Na₂ScCO₇P (#11) was studied in r²SCAN, where its hole effective mass along a direction 9° from [101] equals 23 m_e.

Within r²SCAN, the magnesium palladium telluride MgPd₂Te (#123) is found to have a magnitude of e²qQ/h at the Pd site of 61.9 MHz, a highest zero-field quadrupole resonance frequency of the Pd nuclei of 18.6 MHz, an EFG Vzz (Te) of 5.91 ×10²¹ V/m² and a η of the EFG at Te of 0.00.